Computed values

When ZrOS(100) (P2_13) covered by BaTiO3(100) (Amm2), coincidence cell 2 is calculated with r2SCAN+rVV10, the work of separation per unit area is 2.16 J/m², the shortest nearest-neighbor distance across the interface is 1.97 angstrom and the dipole-induced potential shift at the interface is 0.240 eV.

We ran r2SCAN+rVV10 on Na2Se(111) (Fm-3m) covered by Mg(0001) (P6_3/mmc) (remark: this method failed a lab check: work of separation) and found that its work of separation per unit area is 0.331 J/m².

When Si(110) (Fd-3m) covered by PbBrF(001) (P4/nmm), coincidence cell 2 is calculated with r2SCAN+rVV10, the work of separation per unit area is 0.464 J/m², the shortest nearest-neighbor distance across the interface is 2.36 angstrom and the dipole-induced potential shift at the interface is -0.0993 eV.

We ran r2SCAN+rVV10 on Cu(111) (Fm-3m) covered by Hf(10-10) (P6_3/mmc), coincidence cell 3 and found that its work of separation per unit area is 3.73 J/m², its shortest nearest-neighbor distance across the interface is 2.49 angstrom and its Φ(Hf) − Φ(Cu) is -0.937 eV.

When Zr3Al3C5(0001) (P6_3/mmc) covered by Co(111) (Fm-3m) is calculated with r2SCAN+rVV10, the work of separation per unit area is 3.33 J/m², the shortest nearest-neighbor distance across the interface is 2.37 angstrom and the Φ(Co) − Φ(Zr3Al3C5) is 2.28 eV.

When AlP(111)A (F-43m) covered by GaP(111)B (F-43m), coincidence cell 3 is calculated with r2SCAN+rVV10, the work of separation per unit area is 2.76 J/m², the shortest nearest-neighbor distance across the interface is 2.36 angstrom and the dipole-induced potential shift at the interface is 0.513 eV.

When P63mc PbI2(0001) [4H polytype] on P63/mmc WSe2(0001) is calculated with r2SCAN+rVV10, the work of separation per unit area is 0.231 J/m², the shortest nearest-neighbor distance across the interface is 3.75 angstrom and the dipole-induced potential shift at the interface is -0.0266 eV.

We ran r2SCAN+rVV10 on ThOS(001) (P4/nmm) covered by Ca(100) (Fm-3m) (remark: this method failed a lab check: work of separation) and found that its work of separation per unit area is 1.13 J/m².